Calculated properties

Calculations on manganese (Im-3m) (pressurized to 3 GPa) with DFT-PBEsol yield a D(E) averaged from about 0.2 eV below to about 0.2 eV above E_F of 1.976 states/eV per atom, a mean Fermi velocity ⟨v_F⟩ of 2.931 10⁵ m/s, a near-E_F spin polarization of 36.67 % and a maximum local spin moment of 0.655 μ_B. When Mn (α-Mn, I-43m) at ambient pressure is measured, the ordered moment is 1.78 μB (for Mn, second of four inequivalent moments).

With DFT-PBE, we obtain for low-temperature Al11Mn4 (+2.4% (100) biaxial strain) a magnetization M of 0.07 Bohr magnetons per atom.

With HSE06@PBE, we obtain for ZrLi8O6 (R-3) a calculated minimum direct band gap of 7.251 eV.

Calculations on delafossite silver indium oxide (-0.5% (0001) biaxial strain) with PET-MAD-S 1.6 (machine-learned potential) yield a strain-induced change in total energy of 0.451 meV atom⁻¹ and a mean in-plane stress (negative in compression) of -0.999 GPa.